DFT results

* Ga3O2 [P-3m1]: r²SCAN formation energy -1.27 eV/atom
* HgTe [R-3m]: r²SCAN+D4 formation energy -0.01 eV/atom [experimental value: HgTe (F-43m): formation enthalpy = -7.6 kcal/mol (298 K)]